Crystal; Symmetry; System; Functional; Result
GaVMn₂(110) surface; Fm3̄m, #225; top layer GaVMn2, then GaVMn2; DFT (r2SCAN); "Δz of surface Mn (positive away from the slab center) 0.03 Å; Δz of surface V (positive away from the slab center) -0.04 Å; Δz of surface Ga (positive away from the slab center) -0.03 Å"
dolomite-type SrSnB₂O₆(101̄4) surface; R3̄, #148; top layer O, then O and B; DFT (r2SCAN); Δz of surface O (positive away from the slab center) -0.38 Å
CdEu₂As₂(010) surface; Cmc2₁, #36; top layer Eu, then As; r²SCAN+rVV10; Δz of surface Eu (positive away from the slab center) -0.23 Å
MoNaRb₂F₆(111) surface; Fm3̄m, #225; top layer a half-occupied layer of Na, then RbF₃; r²SCAN+U; Δz of surface Na (positive away from the slab center) -0.22 Å